Simulation summary

With DFT (r2SCAN), we obtain for Nb3Fe8Sn [P3m1] a states at Fermi level with spin-orbit coupling of 0.84 per eV per atom.